Computed values

MFM capacitor at 0 V (ferroelectric: tetragonal P4mm KNbO3 (001), both electrodes: V (001)), 17 cation planes thick, ending in KO, bcc V strained to fit the film, started as one domain, polarity named as it started, at the interface that the polarization points away from
functional: r2SCAN+rVV10
remark: not checked against measurements; the electrode is strained by up to 5.8%; the film split into two opposed domains, so its polarization and field are only means
O(film)–V(electrode) contacts per unit interface area: 6.3 per nm²
min. contact length (film O to electrode V): 1.76 Å
average O(film)–V(electrode) bond length: 1.76 Å
K(film)–V(electrode) contacts per unit interface area: 31.7 per nm²
min. contact length (film K to electrode V): 2.74 Å
average K(film)–V(electrode) bond length: 3.39 Å